Calculated properties

Formula	Space group	System	Functional	Remark	Result
ordered Si₀.₆₂₅Ge₀.₃₇₅	P4̄3m	biaxially strained by -1% in the (110) plane	PBEsol	-	strain energy E_s 2.618 meV atom⁻¹; direction-averaged in-plane stress σ_ip (positive for tension) -1.955 GPa
MnCoNi	P3m1	+3% biaxial strain in the (0001) plane, other dimensions held	PBEsol	doubtful	strain energy E_s 32.97 meV atom⁻¹
Cs₂RbBiF₆	Fm3̄m	biaxially strained by +0.8% in the (001) plane	PBE	-	strain energy E_s 0.643 meV atom⁻¹; direction-averaged in-plane stress σ_ip (positive for tension) 0.474 GPa
K₄HgCS	R3m	biaxially strained by +2% in the (0001) plane, cell otherwise fixed	PBE	-	strain energy E_s 3.902 meV atom⁻¹; direction-averaged in-plane stress σ_ip (positive for tension) 0.972 GPa
Hf₃NbO₈	Amm2	biaxially strained by +1.5% in the (001) plane	PBE	-	strain energy E_s 8.467 meV atom⁻¹; direction-averaged in-plane stress σ_ip (positive for tension) 7.924 GPa
Si7C4Ge3	Imm2	-3.6% biaxial strain in the (001) plane	LDA	doubtful	strain energy E_s 28.22 meV atom⁻¹
Ag2Cd	Immm	+1.2% biaxial strain in the (001) plane	PBE	doubtful	strain energy E_s 1.661 meV atom⁻¹
Hf₃Zr₂S₃Se₇	P3m1	biaxially strained by +0.75% in the (0001) plane	MACE-MPA-0+D3(BJ) (machine-learned potential)	-	strain energy E_s 1.119 meV atom⁻¹; direction-averaged in-plane stress σ_ip (positive for tension) 0.994 GPa